Within r2SCAN+rVV10, a surface Ru atom (bonded to H and 9 Ru; 1.2 Å below the adsorbate-free surface's top heavy atom) beside reacted AlH3(NMe3) (split into C3H11AlN (on O and Ru) and H (on Ru)) on Ru(0001) surface with a 1/4 ML p(2×2) oxygen adlayer in hcp hollow sites (coverage 0.99 per nm²) (remark: other products may be lower) is found to have a ruthenium–hydrogen bond length of 1.87 Å, a d_min(Ru–Ru) of 2.56 Å and a longest Ru–Ru bond of 2.72 Å.